DFT results

Calculations on the gas-phase reaction cyclo[CH2CH2CH2CH2CH2CH2CHCH] → cyclo[CH2CH2CH2CH2CHCHCHCH] + H2 with transition-state theory on r²SCAN-D4//PBE0-D3(BJ) with Lindemann falloff (remark: the same calculation in ωB97M-V missed its lab check on main-group rates) yield a log10 k (s⁻¹) at 300 °C in 100 Pa N₂ of -9.0.

Calculations on gaseous IrH(chd) (name: (1,3-cyclohexadiene)hydridoiridium) with ωB97M-V without VV10//ωB97X-D3(BJ) (remark: not checked against measurements) yield an electronic contribution to the mean static polarizability of 15.3 Å^3.

Calculations on the [Mn(NO₃)(H₂O)₅]⁺ cation in water (octahedral, sextet, ligand bound by 1 O; ligand, in any protonation state: nitrate) with B3LYP-D4/C-PCM with 12 explicit outer waters yield a mean length of the bonds between Mn and ligand O of 2.296 Å, an average Mn–O distance to the coordinated water molecules of 2.222 Å, a hydrogen-bond number N_HB (donor: solute, acceptor: outer waters) of 9 and a number of solute–outer water hydrogen bonds with the solute as acceptor of 6.

With optB86b-vdW on r²SCAN geometries, we obtain for Ga diffusing by the vacancy mechanism in copper dialuminide [#140] (substitutional on the Al site, paired with V_Al) (remark: not checked against measurements; an upper bound; activation energies built on it missed their lab check) a barrier to migration parallel to the (110) plane of 0.57 eV, an upper bound on the migration barrier for three-dimensional diffusion of 0.93 eV and an energy of the highest solute–vacancy exchange transition state above the lowest-energy solute–vacancy pair of 0.41 eV.

Calculations on atomic Rh on a single SnS₂ sheet (1T polytype, isolated adatom) (not reacted with the substrate) with rev-vdW-DF2 (remark: the same calculation in r2SCAN+rVV10 missed its lab check) yield an atomic binding energy to the surface, referenced to the atom in vacuum (positive if bound) of 5.16 eV.

With HSE06-D3(BJ)//r²SCAN+rVV10 with a ωB97M-V cluster correction, we obtain for the reaction O-H* + TiI4 → O-TiI3* + HI (first ligand exchange) on hydroxylated α-cristobalite SiO₂(101) (single silanols, 4.9 OH/nm²) (simulation box cross-sectional area: 1.63 nm2) (remark: r2SCAN+rVV10 missed its lab check on barriers) an E_a (from the adsorbed state) of 0.78 eV, a ΔE_TS (vs. separated reactants) of -0.21 eV, a transition-state energy relative to the adsorbed products of 0.93 eV and an overall E_a (max. rise from any state to a later state, incl. desorption) of 0.78 eV.

With ωB97M-V//r²SCAN+rVV10, we obtain for WCl₅ on the monoclinic HfO₂(-111) facet, hydroxylated with 2.3 terminal and 2.3 bridging OH per nm² and carrying 2.3 H₂O per nm² (molecularly adsorbed at 0.76 per nm²) (remark: not checked against measurements; a bond of the surface opens) an E_ads (negative for stable adsorption) of -3.41 eV.

Calculations on an ordered monolayer of the alkyne C20H38 (R-C≡CH → RCC* + ½ H2, R = octadecyl) on bare Cu(100) (3.94 molecules per nm², 1 per cell) with optB88-vdW on rev-vdW-DF2 geometries (remark: not checked against measurements; noisy by about 0.05 eV) yield a work function of the surface without the monolayer of 4.82 eV.

Calculations on the gas-phase reaction Te(NEtMe)2 + NH3 → Te(NH2)(NEtMe) + HNEtMe with CCSD(T)//PBE0-D3(BJ) (remark: not checked against measurements) yield an enthalpy of reaction at 298 K of 13.0 kJ/mol.

With PBEsol on HSE06 geometries, we obtain for the (Au_{Si}–Fᵢ) defect complex in c-elemental silicon (charge +1, spin 1/2, about Cs symmetry, nucleus: Si with 4 Si at 2.34 to 2.37 Å, 5.6 Å from the atom with the most spin) a net unpaired spin inside the atomic Voronoi polyhedron of 0.009 electrons.

Calculations on the surface reaction Al(CH₃)Br* → Al(CH₃)* + Br* on the Al-terminated γ-TiAl(110) surface with harmonic transition-state theory on rev-vdW-DF2 (remark: this method missed its lab check on barriers) yield a 200 °C forward rate constant, log10(k/s⁻¹) of 11.6, a 300 °C forward rate constant, log10(k/s⁻¹) of 11.7, a 400 °C forward rate constant, log10(k/s⁻¹) of 11.8 and a log10 of the reverse rate constant in s⁻¹ at 300 °C, per site at unit coverages of 11.7.

With LAK + Boltzmann transport, we obtain for CsCl-type NiAl(110) with one adsorbed Ru atom per cell (93 Å² surface cell) (remark: the same calculation in r2SCAN missed its lab check on pure metals; a lower electronic state was found but not used) a diffusivity of surface scattering, 1 - p (0 if perfectly specular) of 0.665, a current-direction-averaged slope of film resistivity versus inverse thickness per surface, thick-film limit of 9.25 μΩ cm nm, a one surface's contribution to (ρ − ρ_0)d in a thick film with current along [001] of 5.59 μΩ cm nm, a one surface's contribution to (ρ − ρ_0)d in a thick film with current along [1-10] of 12.93 μΩ cm nm, a diffuse surface scattering cross section per defect of 40.7 Å² and a defect contribution to resistivity times film thickness, relative to the clean surface and normalized to 1 defect/nm² of 5.67 μΩ cm nm.